MnBi₂Te₄ (space group C2/m)
functional: r2SCAN+rVV10
mean Bader charge on bismuth atoms: 0.79 e
mean Bader charge on manganese atoms: 1.00 e
mean Bader charge on tellurium atoms: -0.65 e

Ir₂Sr₃C (space group C2/c)
functional: r2SCAN
lightness in the CIE L*a*b* color space: 69
colour parameter a*: 2
CIELAB b* (+ yellow, − blue): 1
C* (CIELAB color): 2

SnGaBiO₅ (space group C2/c)
functional: HSE06
calculated min. direct gap: 3.16 eV
calculated electronic band gap E_g with SOC included: 2.74 eV
calculated lowest direct bandgap including spin-orbit interaction: 2.74 eV

AlAuAgPd (space group P4mm)
functional: r2SCAN
Pd 4d contribution to N(E_F) in states per eV per Pd atom: 0.20
Ag 4d contribution to N(E_F) in states per eV per Ag atom: 0.044
Au 5d contribution to N(E_F) in states per eV per Au atom: 0.078
Al 3p contribution to N(E_F) in states per eV per Al atom: 0.30

Ru₂MgO₆ (space group P3̄1m)
functional: r2SCAN
∂E_g/∂p: -11.1 meV/GPa
calculated derivative of the band gap with respect to ln V: 1.37 eV
calculated slope of the minimum direct gap vs. ln(V/V_0): 1.11 eV
fractional change in magnetic moment per fractional change in volume: 0.23
bulk modulus under hydrostatic loading: 123 GPa

Rh3InSnS2 (space group R-3m)
functional: r2SCAN
Im ε_inter at ħω = 0.5 eV: 13
Im ε_inter at ħω = 0.75 eV: 27
Im ε_inter at ħω = 1 eV: 25
Im ε_inter at ħω = 1.25 eV: 33
Im ε_inter at ħω = 1.5 eV: 25
Im ε_inter at ħω = 2 eV: 18

InCa₂Si₂ (space group Cmmm)
functional: r2SCAN
Im ε_inter at ħω = 3 eV: 14
Im ε_inter at ħω = 5 eV: 5.0

Ba4BiAsO (space group Cmcm)
functional: r2SCAN+rVV10
nearest-neighbour bond length d(Ba–O): 2.61 Å
nearest-neighbour bond length d(Ba–As): 3.29 Å
nearest-neighbour bond length d(Ba–Bi): 3.51 Å

Sr2Ag3RuO6 (space group C2/m)
functional: r2SCAN
magnitude of the Ru quadrupole coupling constant: 40.9 MHz
highest Ru NQR frequency: 12.3 MHz

RhNiCuF₆ (space group P4₂nm)
functional: r2SCAN+U
Cu 3d orbital occupancy per atom: 9.5
VBM-referenced center of mass of the occupied Cu 3d partial DOS: -1.19 eV
Ni 3d orbital occupancy per atom: 8.2
VBM-referenced center of mass of the occupied Ni 3d partial DOS: -4.83 eV
Rh 4d orbital occupancy per atom: 7.3
VBM-referenced center of mass of the occupied Rh 4d partial DOS: -2.87 eV

CeRb₅O₄ (space group Cmmm)
functional: r2SCAN+rVV10
atomic volume: 29.2 Å³/atom

Rh₂EuSi₂ (space group I4/mmm)
functional: r2SCAN
g(E_F): 0.53 per eV per atom